Simulation summary

1. R3̄c GaF₃(0001)/Pn3̄m SiC₂N₄(111): r2SCAN+rVV10 minimum distance across the interface d_min 1.68 angstrom, interface dipole (ID) 1.20 eV
2. Pm3̄m Sr₃SnO(100)/Fm3̄m CsF(100), coincidence cell 2: r2SCAN+rVV10 (remark: this method failed a lab check: work of separation) work of interfacial separation 0.427 J/m²
3. Im3̄m Nb(111) on a C2/c Y₂SiO₅(111̄) substrate, coincidence cell 2: r2SCAN+rVV10 with HSE06 band edges (remark: this method failed a lab check: a barrier's change between two metals on one substrate) n-type barrier height 1.82 eV, p-type barrier height 4.74 eV
4. Pm3̄m FeCo(110) on a Pnnm OsSb₂(010) substrate: r2SCAN+rVV10 with HSE06 band edges (remark: this method failed a lab check: a barrier's change between two metals on one substrate) n-type barrier height 0.0175 eV, p-type barrier height 0.867 eV
5. P4/nmm AcOBr(001) on C2/m Ga2O3(100): r2SCAN+rVV10 with HSE06 band edges valence band offset ΔE_v (positive if lower in the substrate) 0.247 eV, conduction band offset ΔE_c (positive if lower in the substrate) 1.26 eV
6. R3̄m Ti₈C₅(011̄2)/I4₁/amd YSi₂(001): r2SCAN+rVV10 work of interfacial separation 3.19 J/m², minimum distance across the interface d_min 1.88 angstrom, contact potential difference -0.954 eV
7. I4₁/amd Sn(101)/Pm3̄m ErMg(110): r2SCAN+rVV10 work of interfacial separation 2.12 J/m², minimum distance across the interface d_min 2.89 angstrom, contact potential difference 0.346 eV
8. Fm3̄m HfN(100) on an I4/mmm Sr₃Ti₂O₇(001) substrate: r2SCAN+rVV10 with HSE06 band edges (remark: this method failed a lab check: a barrier's change between two metals on one substrate) n-type barrier height -0.129 eV, p-type barrier height 3.58 eV
9. I4̄2m Cu₂CdGeTe₄(001)/F4̄3m SiC(100): r2SCAN+rVV10 with HSE06 band edges valence band offset ΔE_v (positive if lower in the substrate) 2.06 eV, conduction band offset ΔE_c (positive if lower in the substrate) 0.360 eV
10. GaSb/InAs₁₋ₓPₓ (x = 0.25) heterojunction, strained to AlAs₀.₁₂₅Sb₀.₈₇₅ (001): HSE06+SOC conduction band offset ΔE_c (positive if lower in the first layer) -0.764 eV, valence band offset ΔE_v (positive if lower in the second layer) 0.611 eV, theoretical E_g(first layer) 0.598 eV, theoretical E_g(second layer) 0.445 eV
11. P6₃/mmc K₃P(101̄0)/I4̄2d CuGaSe₂(103): r2SCAN+rVV10 with HSE06 band edges valence band offset ΔE_v (positive if lower in the substrate) 0.475 eV, conduction band offset ΔE_c (positive if lower in the substrate) -0.0154 eV
12. Im3̄m Ta(110)/R3̄m Sr₃V₂O₈(0001): r2SCAN+rVV10 minimum distance across the interface d_min 1.93 angstrom, interface dipole (ID) 4.30 eV
13. I4/mmm TiH2(101) on R-3m CdCl2(0001): r2SCAN+rVV10 with HSE06 band edges (remark: this method failed a lab check: a barrier's change between two metals on one substrate) n-type barrier height 0.179 eV, p-type barrier height 4.68 eV
14. Fm3̄m Ag(100)/Pa3̄ PtAs₂(100): r2SCAN+rVV10 (remark: this method failed a lab check: work of separation) work of interfacial separation 1.78 J/m²
15. R-3m TlBiS2(0001) on F-43m GaAs(111)B: r2SCAN+rVV10 work of interfacial separation 0.510 J/m², minimum distance across the interface d_min 2.39 angstrom, interface dipole (ID) -1.55 eV
16. P2₁/c NdSe₂(100)/F4̄3m GaAs(110): r2SCAN+rVV10 work of interfacial separation 0.644 J/m², minimum distance across the interface d_min 2.56 angstrom, interface dipole (ID) -0.0859 eV
17. F4̄3m CdSe(110)/P4̄m2 InGaAs₂(100) [zincblende (110)], coincidence cell 3: r2SCAN+rVV10 with HSE06 band edges valence band offset ΔE_v (positive if lower in the substrate) -1.05 eV, conduction band offset ΔE_c (positive if lower in the substrate) -0.216 eV
18. Fm-3m ScSb(100) on I-42d AgAlSe2(110): r2SCAN+rVV10 with HSE06 band edges (remark: this method failed a lab check: a barrier's change between two metals on one substrate) n-type barrier height 0.733 eV, p-type barrier height 1.58 eV
19. Fm3̄m ZrN(100) on a Pmc2₁ AlGaN₂(010) [wurtzite (10-10)] substrate: r2SCAN+rVV10 with HSE06 band edges (remark: this method failed a lab check: a barrier's change between two metals on one substrate) n-type barrier height 1.84 eV, p-type barrier height 2.55 eV
20. C2/m CuNbO3(110) on P-4m2 HgCdTe2(001) [zincblende (100)]: r2SCAN+rVV10 work of interfacial separation 0.527 J/m², minimum distance across the interface d_min 2.59 angstrom, interface dipole (ID) 0.644 eV
21. Im3̄m Ir₃Ge₇(100)/I4̄2m Cu₂CdGeTe₄(001): r2SCAN+rVV10 minimum distance across the interface d_min 2.36 angstrom, interface dipole (ID) 0.0754 eV
22. Im3̄m K(110) on a F4̄3m AlP(110) substrate: r2SCAN+rVV10 with HSE06 band edges (remark: this method failed a lab check: a barrier's change between two metals on one substrate) n-type barrier height 0.273 eV, p-type barrier height 1.99 eV
23. Fm-3m GdSb(100) on Fm-3m PbS(100), fit 2: r2SCAN+rVV10 minimum distance across the interface d_min 2.86 angstrom, interface dipole (ID) 0.174 eV
24. F4̄3m ZnSe(100)/P4₂/nmc HfO₂(001): r2SCAN+rVV10 work of interfacial separation 0.439 J/m², minimum distance across the interface d_min 2.04 angstrom, interface dipole (ID) 0.444 eV
25. Nb(110) deposited on Al₂O₃(100) (β-gallia structure): r2SCAN+rVV10 interface spacing 2.45 angstrom
26. R3̄c Ga₂O₃(011̄2)/Pnma LaGaO₃(110): r2SCAN+rVV10 work of interfacial separation 1.84 J/m², minimum distance across the interface d_min 1.89 angstrom, interface dipole (ID) 0.872 eV
27. Fm3̄m TbAs(100)/F4̄3m GaAs(110): r2SCAN+rVV10 (remark: this method failed a lab check: work of separation) work of interfacial separation 0.552 J/m²
28. P4₂/nmc Nb₄O₅(100)/Fm3̄m Al(110): r2SCAN+rVV10 work of interfacial separation 2.94 J/m², minimum distance across the interface d_min 1.82 angstrom, contact potential difference -0.415 eV
29. I4/mmm TiGa₃(001)/Fm3̄m Al(100), coincidence cell 4: r2SCAN+rVV10 work of interfacial separation 2.52 J/m², minimum distance across the interface d_min 2.56 angstrom, contact potential difference 0.0101 eV
30. Pbam Y₄C₅(110)/P4₂/mnm MgF₂(110): r2SCAN+rVV10 minimum distance across the interface d_min 2.27 angstrom, interface dipole (ID) -0.0848 eV
31. Fm3̄m NaBr(100)/R3c BaB₂O₄(112̄0): r2SCAN+rVV10 work of interfacial separation 0.553 J/m², minimum distance across the interface d_min 2.22 angstrom, interface dipole (ID) 1.09 eV
32. Ag(111) deposited on CaZrO₃(001) (orthorhombic perovskite structure): r2SCAN+rVV10 interface spacing 2.21 angstrom